Within HISS, a regular Si atom (as a self-trapping site) near the interface of La-doped HfO2/SiO2 on Si(001) (1.6 Å into the amorphous SiO2 from interface 2, the first interface of SiO2 with HfO2, at a site bonded to 4 O, Fermi level at the VBM of Si) (remark: one site in one model; not checked against measurements) is found to have a formation energy from the neutral site as built (charge 0) of 0.00 eV.

a regular Si atom (as a self-trapping site) near the interface of SiO2 on the polar faces of 4H-SiC (model 3) (2.6 Å into the amorphous SiO2 from interface 1, the Si face, (0001), of 4H-SiC against SiO2, at a site bonded to 4 O, Fermi level at the VBM of 4H-SiC) was studied in HSE (remark: one site in one model; not checked against measurements), where its formation energy from the neutral site as built (charge 0) equals 0.00 eV and its formation energy from the neutral site as built (charge -1) equals 4.85 eV.